DFT results

PbCdTe2 in R-3m, -1.2% uniaxial strain along [0001] / r²SCAN / volume per atom 31.2 Å³ per atom
PbZrO<sub>2</sub>Se in P4/mmm, 5 GPa / GLLB-SC / effective mass of electrons 0.15 m₀